First-principles data

- Ga2InZn2 (P4/mbm): r²SCAN quadrupole coupling size (In) 67.2 MHz, highest NQR line (In) 11.2 MHz, field gradient Vzz (Ga) -4.06 ×10²¹ V/m², field gradient's asymmetry (Ga) 0.66, quadrupole coupling size (Ga) 16.8 MHz, highest NQR line (Ga) 8.99 MHz
- HfZr2IrAg2Al3 (Amm2): r²SCAN quadrupole coupling size (Zr) 17.3 MHz, highest NQR line (Zr) 5.20 MHz, field gradient Vzz (Ag) -6.67 ×10²¹ V/m², field gradient's asymmetry (Ag) 0.30
- AgCaSr (I4mm): r²SCAN quadrupole coupling size (Ca) 0.640 MHz, highest NQR line (Ca) 0.137 MHz, field gradient Vzz (Ag) 0.17 ×10²¹ V/m², field gradient's asymmetry (Ag) 0.00
- Ru4CaP3 (P4/mmm): r²SCAN quadrupole coupling size (Ru) 29.0 MHz, highest NQR line (Ru) 8.38 MHz
- SrHClF2 (P21/m): r²SCAN quadrupole coupling size (H) 0.114 MHz, highest NQR line (H) 0.085 MHz, field gradient Vzz (Cl) 2.24 ×10²¹ V/m², field gradient's asymmetry (Cl) 0.49, quadrupole coupling size (Cl) 4.43 MHz, highest NQR line (Cl) 2.30 MHz
- Pt10LaBa (Pmmm): r²SCAN quadrupole coupling size (La) 68.7 MHz, highest NQR line (La) 14.7 MHz
- Mo2OCl8 (C2/m): r²SCAN+U+rVV10 quadrupole coupling size (O) 1.82 MHz, highest NQR line (O) 0.545 MHz
- Cu2Pd2LaCa (P-3m1): r²SCAN quadrupole coupling size (La) 20.0 MHz, highest NQR line (La) 4.30 MHz, field gradient Vzz (Pd) 6.54 ×10²¹ V/m², field gradient's asymmetry (Pd) 0.00, quadrupole coupling size (Pd) 104 MHz, highest NQR line (Pd) 31.3 MHz